Computed values

formula & case & functional & remark & shift of the vacuum level from the unmodified surface, relative to the potential deep in the slab [eV] \\
\hline
Si(110), with one H on each top Si atom, after adsorbing 3.2 HF per nm² & 1.25 nm² cell & r²SCAN+rVV10 & a rebuilt layer, which a real surface needn't reach; this method missed its lab check on level shifts & 0.39 \\
F-containing a-HfO$_{2}$ after O → 2 F exchange at 2.5 O/nm² (rearranged structure) & cell area 1.20 nm² & RPBE//r²SCAN+rVV10 & a rebuilt layer, which a real surface needn't reach; one patch of a glass that a learned potential made; the slab may be too thin & 0.41 \\